Compound, Space group, Case, Method, Result
Y₃InS₆, Cmc2₁, at the lattice parameters of Bi₃InS₆, HSE06, theoretical minimum direct energy gap 3.423 eV
VSn₂Se₆, C2/m, +2% [010] uniaxial strain, HSE06+D3(BJ), max. atomic spin moment ms 1.455 μB
W3Si5C8, P3m1, -, WC, DOS within ~0.4 eV of EF 0.367 states/eV per atom
ZrPo, P63/mmc, -, HSE06, formation enthalpy -0.4 eV/atom
Ba₃SSe₂, Immm, -, PBEsol, reciprocal of the direction-averaged inverse hole effective mass 0.485 mₑ
Ti₅Co₆Cu, Immm, -, PBEsol, lowest optical phonon frequency at Γ (imaginary shown as negative) 121.1 cm⁻¹
Ni₂CuAl₅, Imm2, -, BEEF-vdW, formation enthalpy -0.3 eV/atom
Sc2CoAl4Ge2, I4/mmm, "-3.6% biaxial strain in the (100) plane, other dimensions held", HSE06, theoretical energy band gap 0.0 eV